Compound	Functional	Result
P-43m Cu3VSe4(100) on Amm2 BaTiO3(100)	r2SCAN+rVV10 with HSE06 band edges	valence offset (film less substrate) 0.30 eV; conduction offset (film less substrate) -1.51 eV
P21/c Ag2SiS3(001) on F-43m InSb(100)	r2SCAN+rVV10 with HSE06 band edges	valence offset (film less substrate) -1.67 eV
MgS(100) (Fm-3m) grown on BaWO<sub>4</sub>(001) (I4<sub>1</sub>/a)	r2SCAN+rVV10 with HSE06 band edges	valence offset (film less substrate) 2.86 eV; conduction offset (film less substrate) 0.48 eV
P42/mnm MgF2(100) on Fm-3m RaF2(110)	r2SCAN+rVV10 with HSE06 band edges	valence offset (film less substrate) -2.49 eV; conduction offset (film less substrate) -0.66 eV